formula & symmetry & system & method & remark & net spin magnetisation per cell [μB] & highest spin magnetic moment among all atomic sites [μB] \\
\hline
F6 Mg2 Sr1 & P-31m & Cu_Mg, sublattice concentration 1/6 & optPBE-vdW & - & 1 & 0.730 \\
In4Ga4SSe7 & Cm & Fe substituting for Ga (site 1 of 4), 1 in 8 & rVV10 & doubtful: the moment doesn't fit the electron count, so bands are partly filled on this k-mesh & 3.111 & 2.876 \\
C1 N5 O2 Rb1 & P1 & Ba_Rb, sublattice concentration 1/4 & TASK & - & 0.998 & 0.242 \\
rhombohedral Bi2Se3 & - & C_Se (3-fold site), with 8.33% carbon & LDA & doubtful: the moment doesn't fit the electron count, so bands are partly filled on this k-mesh & 1.22 & 0.345 \\
rutile SnO2 & P42/mnm & Ir substituting for Sn, 1 in 8 & r2SCAN & - & 1 & 0.563 \\
Br3 K1 Sr1 & Cmcm & Se_Br (next to 2 K and 2 Sr), sublattice concentration 1/18 & PBEsol & - & 1 & 0.709 \\
Ba3NiO4 & R-3c & Si substituting for O (next to 1 Ni), 6.25% Si & r2SCAN & - & 8 & 1.413 \\
N2 Pt1 & Pa-3 & Mo_Pt, sublattice concentration 1/16 & PBEsol & doubtful: the moment doesn't fit the electron count, so bands are partly filled on this k-mesh & 2.374 & 1.426 \\